Computed values

At the MACE-MPA-0 (machine-learned potential) level, a neutral Fe-site vacancy (V_Fe) (7-fold site) in monoclinic Sc3Fe7Ga2 (space group C2/m, No. 12) (36-atom supercell, elemental reference states) shows a formation energy of 1.73 eV. At the DFT (r2SCAN) level, the (110) surface of Rb2Ni3S4 (space group Fmmm) (7.5 Å film) shows a largest spin moment on one atom of 0.680 μB. At the MS-B86bl level, a neutral S-on-Se antisite (S_Se) (next to 3 W) in trigonal TaWS2Se2 (space group P3m1, No. 156) (24-atom supercell, elemental reference states) (remark: doubtful: it includes the strain energy of another functional's geometry) shows a formation energy of -0.31 eV. At the MS-PBEl level, cubic ordered Mg0.25Cd1.75Si (space group P-43m, No. 215) shows a reflectance at 589 nm of 57.51 % and an extinction coefficient at 193 nm of 1.978. According to WC, a neutral Sb self-interstitial (Sb_i) in hexagonal EuCuSb (space group P6_3/mmc, No. 194) (24 atoms/cell) has a net spin moment of the cell of 55.02 μB and a largest spin moment on one atom of 6.654 μB. At the DFT (r2SCAN) level, a neutral As-site vacancy (V_As) in tetragonal ordered GaAs0.25Sb0.75 (space group P-4m2, No. 115) (32 atoms/cell) shows a mean outward shift of the defect site's first shell of neighbours of -0.341 Å and a largest shift of a host atom of 0.551 Å. According to rev-vdW-DF2, a Re atom occupying a Mn lattice site (Re_Mn) in cubic YMnCo4 (space group F-43m, No. 216) (1 out of 4) (remark: doubtful) has a net spin moment of the cell of 33.58 μB. According to hybrid DFT (HSE06), a neutral Sb-site vacancy (V_Sb) (8-fold site) in tetragonal KMg4Sb3 (space group P4/mmm, No. 123) (32 atoms/cell) has a calculated gap between filled and empty levels of 0.000 eV. At the DFT (r2SCAN) level, the (100) tetragonal LaRhSn3 surface (space group I4mm, No. 107) (film 9.5 angstroms in thickness) shows a density of states within about 0.2 eV of the Fermi level of 0.469 states/eV per atom. At the hybrid DFT (HSE06) level, the (110) cubic HfFePtAl surface (space group F-43m, No. 216) (film 10.9 angstroms in thickness) (remark: doubtful) shows a work function of 4.62 eV. At the PET-OMAD-S (machine-learned potential) level, trigonal In4Ga3BSb8 (space group P3m1, No. 156) shows a formation energy of 0.05 eV/atom. At the HSEsol level, a Ga atom occupying an Al lattice site (Ga_Al) (site 2 of 5) in monoclinic InAl5P2Sb4 (space group Cm, No. 8) (dopant: Ga, 6.67%) shows a calculated widest gap near the Fermi level of 0.862 eV and a calculated gap between filled and empty levels of 0.862 eV.